DFT results

| formula | space group | case | theory | result |
|---|---|---|---|---|
| RuFe | Pmma | spin-paired calculation | DFT (r2SCAN) | mass density 11.08 g/cc; cohesive energy 5.12 eV/atom; density of states at the Fermi energy 0.945 per eV per atom |
| PtSc2Si3 | Fmmm | - | DFT (r2SCAN) | magnetization M 0.0 μ_B/atom |
| Mo31SiS64 | P-6m2 | - | r2SCAN+rVV10 | magnetization M 0.0 μ_B/atom |
| Sn4La10O3 | I4/mmm | - | DFT (r2SCAN) | magnetization M 0.0 μ_B/atom |
| HgCu2SiTe2Se2 | C2 | - | the study of doping limits (r2SCAN, against HSE06's band edges) | EC − EF at the n-type doping limit 0.372 eV; VBM-referenced Fermi energy at the hole-doping limit -0.18 eV |
| BiCaLi | Pnma | - | DFT (r2SCAN) | rigidity modulus 26 GPa; elastic modulus (E) 62 GPa |
| Rh3Ge7 | Im-3m | (111) surface | DFT (r2SCAN) | E_surf 0.8 J/m^2 |
| Ag2Gd | I4/mmm | - | DFT (r2SCAN) | computed bandgap 0.0 eV |
| CuCsO | I4/mmm | (101)-oriented surface | r2SCAN+rVV10 | E_surf 0.4 J/m^2 |
| SnCdCu2Te2S2 | Fmm2 | - | r2SCANh | formation energy per atom -0.4 eV/atom |
| NiFeO5P | Pnma | - | r2SCAN+U+rVV10 | elongation of the Wulff shape 1.06; flatness of the equilibrium crystal habit 1.39; dominant facet family's share of the equilibrium crystal shape (ECS) area 25 %; weighted surface energy of the Wulff shape 1.32 J/m^2; E_form (5 nm NP) -1.873 eV/atom; sphericity of the equilibrium crystal shape 0.90 |
| Sn4MnTi | P6_222 | - | DFT (r2SCAN) | compression modulus 67 GPa |
| LaP3O9 | C2221 | - | r2SCAN+rVV10 | formation energy per atom -2.8 eV/atom |
| vanadyl arsenate | P2_1/c | - | hybrid DFT (HSE06) | computed bandgap 4.0 eV |
| W8Al7CoO32 | Cm | - | r2SCAN+U | rigidity modulus 153 GPa; elastic modulus (E) 384 GPa |
| Pd2GdEuP2 | P6_3/mmc | - | DFT (r2SCAN) | formation energy per atom -1.3 eV/atom |
| cubic perovskite NbSrO3 | - | (100)-oriented surface | r2SCAN+rVV10 | WF 2.6 eV |
| HgAgTlSe3 | Cm | - | r2SCAN+rVV10 | computed bandgap 0.0 eV |
| zirconium molybdate | P2_13 | - | DD-r2SCANH with spin-orbit coupling | computed bandgap 6.2 eV |
| anti-CdI2-type dititanium oxide | P-3m1 | - | DFT (r2SCAN) | surface energy for the energetically favored orientation and termination 1.82 J/m^2; Φ (lowest-energy face, lowest-energy termination) 3.50 eV |
| In31BiN32 | Pm-3m | - | r2SCANh | mass density 8.67 g/cc; energy relative to competing phases 204 meV/atom |
| BiSbS3 | Pnma | - | hybrid DFT (HSE06) | computed smallest direct band-gap energy Eg,dir 1.84 eV |
| Pb4AgO4Cl | P4/n | - | hybrid DFT (HSE06) | computed smallest direct band-gap energy Eg,dir 3.42 eV |
| rutile ruthenium(IV) oxide | - | (110)-oriented surface, slab: large | RPBE | hydrogen adsorption energy calculated with the RPBE functional -1.01 eV |
| YMn2O5 | Pbam | - | r2SCAN+rVV10 | magnetization M 0.0 μ_B/atom |
| Sn4Cu3CaO12 | Im-3 | - | r2SCAN+U | volume 11 Å³ per atom |
| Fe5Ni2 | C2/m | - | DFT (r2SCAN) | magnetization M 2.3 μ_B/atom |
| Cd2ScSbO6 | P21/c | - | hybrid DFT (HSE06) | computed smallest direct band-gap energy Eg,dir 3.70 eV; computed band gap in the presence of spin-orbit coupling 3.70 eV |
| InPt2Y | P6_3/mmc | - | DFT (r2SCAN) | compression modulus 135 GPa |
| BaTe2F10 | C2/c | - | hybrid DFT (HSE06) | computed smallest direct band-gap energy Eg,dir 6.70 eV |
| La4Te3S | R-3m | - | DFT (r2SCAN) | volume 32 Å³ per atom |
| cadmium metatantalate | Pbcn | - | DFT (r2SCAN) | compression modulus 150 GPa |